Computed values

AlInO$_4$Zn (space group Imma); DFT-r2SCAN; static dielectric constant 10.7
H$_3$Nb$_2$Se$_6$Ta (space group Cm); rVV10; m$_h$* (harmonic average over directions) 1.627 m0; modulus of rigidity (Hill average) 30.64 GPa; Young's modulus (Voigt–Reuss–Hill average) 77.02 GPa; highest Γ-point phonon frequency of the simulation cell 1216 cm-1; ΔH$_{mix}$ relative to TaSe$_2$H (R3m) and NbSe$_2$H (R3m) -0.712 meV/atom; ν$_{VRH}$ 0.257